First-principles data

1. bare (110)-oriented molybdenum surface, surface Mo atom (bonded to 10 Mo, and to Cl and Si of the adsorbate; 0.2 Å above the adsorbate-free surface's top heavy atom; one of 2 alike) beside reacted SiCl4 (split into ClSi (on Mo) and 3 × Cl (on Mo)), θ = 0.89 nm⁻²: PBEsol ΔSCF on r²SCAN+rVV10 geometries (remark: its lab check passed, but had no case like this; other products may be lower) Mo 3d5/2 XPS peak position on a Fermi-referenced binding-energy scale calibrated with one measured line 227.80 eV, ΔBE(Mo 3d5/2) vs. the substrate peak -0.10 eV